Q: What does r2SCAN+rVV10 give for the etch step (*NH)SiF(CH3)2 + HCl(g) → *NH2 + SiClF(CH3)2(g) (HCl breaking the last Si-N back bond) on α-cristobalite SiO2(101) with 4.9 single silanols per nm² (1.63 nm² cell)?
A: The zero-point energy correction to the reaction energy from separated reactants to separated products is 0.11 eV.